Task: estimate the PBE0 result for Ga on Zr's site in monoclinic ZrO2 [P21/c] (remark: the host may rearrange around Ga_Zr(+1)).
Answer: transition level above valence band (+1/0) 0.86 eV